Calculated properties

We ran r2SCAN+rVV10 on amorphous SiO2 bearing 4.1 Si-CH3 per nm², with adsorbed Si2Cl6 (associative (non-dissociative) adsorption at 0.69 nm⁻²) (remark: not checked against measurements; one small patch, and a learned potential made the glass) and found that its adsorption energy E_ads (negative = exothermic) is -0.50 eV.
We ran rev-vdW-DF2//r2SCAN+rVV10 on TiI4 adsorbate on non-crystalline Al2O3 with an areal density of 7.2 OH groups per nm² (associative (non-dissociative) adsorption at 0.90 nm⁻²) (remark: not checked against measurements; partly dissociated, with a bond stretched by over 18%; one small patch, and a learned potential made the glass; the surface is metastable, as it has a lower form; a bond of the surface opens) and found that its adsorption energy E_ads (negative = exothermic) is -1.31 eV.
We ran ωB97M-V//r2SCAN+rVV10 on SiMe4 adsorbed on amorphous Si3N4 with 4.3 NH2 and 4.3 NH per nm² (coverage 0.86 per nm², intact) (remark: not checked against measurements; one small patch, and a learned potential made the glass; the surface is metastable, as it has a lower form) and found that its adsorption energy E_ads (negative = exothermic) is -0.52 eV.
We ran r2SCAN+rVV10 on CO adsorbed at the bare (101) facet of anatase-phase TiO2 (associative (non-dissociative) adsorption at 0.86 nm⁻²) and found that its adsorption energy E_ads (negative = exothermic) is -0.51 eV.
We ran r2SCAN+rVV10 on H2 adsorption on OH- and H-covered Si(100)-2×1, one OH and one H per dimer, all OH on the same side of the row (associative (non-dissociative) adsorption at 0.85 nm⁻²) (remark: not checked against measurements) and found that its adsorption energy E_ads (negative = exothermic) is -0.07 eV.
We ran rev-vdW-DF2 on CO2 adsorbed on Cu(111) (remark: this method missed its lab check) and found that its E_ads (negative if bound) is -0.14 eV and its E_form (ref. H2O(g), CH4(g), H2(g)) is 1.84 eV.
We ran optB88-vdW//rev-vdW-DF2 on SiCl2 adsorbed on Mo(110) (remark: the same calculation in rev-vdW-DF2 missed its lab check) and found that its E_ads (negative if bound) is -2.98 eV and its E_form (ref. HCl(g), SiH4(g), H2(g)) is -3.23 eV.
We ran rev-vdW-DF2 on the CH3C(CH3)O adsorbate on Ru(0001) (remark: this method missed its lab check) and found that its E_ads (negative if bound) is -1.09 eV and its E_form (ref. CH4(g), H2O(g), H2(g)) is 1.78 eV.
When MoF6 adsorbed on the hydroxylated (-111) surface of monoclinic HfO2 carrying 2.3 terminal OH, 2.3 bridging OH and 2.3 H2O per nm² (associative (non-dissociative) adsorption at 0.76 nm⁻²) is calculated with RPBE-D3//r2SCAN+rVV10 (remark: not checked against measurements; a bond of the surface opens), the adsorption energy E_ads (negative = exothermic) is -1.22 eV.